Simulation summary

r²SCAN predicts that Zr8C3Sb2N3 (P-3m1) has a V/N of 15.0 Å^3/atom. r²SCAN gives rhombohedral CrSc$_{6}$O$_{12}$ (R-3) a V/N of 10.9 Å^3/atom.